Computed values

r2SCAN with HSE06 band edges + a hydrogenic model with r2SCAN's band mass gives the point defect F_O in monoclinic gallium oxide (at the 4i position with 3 Ga nearest neighbours, average bond length 1.91 Å, under the growth conditions giving the lowest formation energy, Δμ(F) = -3.82 eV, Δμ(O) = -3.37 eV vs. the elemental references) (remark: not checked against measurements) a formation energy with Fermi level at valence band top (charge 0) of 1.10 eV.